Simulation summary

1. Cs2ZnH4 in Pnma, No. 62: r²SCAN √⟨u²⟩ per Cartesian component for Cs at 298 K 0.165 Å, √⟨u²⟩ per Cartesian component for Zn at 298 K 0.145 Å, √⟨u²⟩ per Cartesian component for H at 298 K 0.221 Å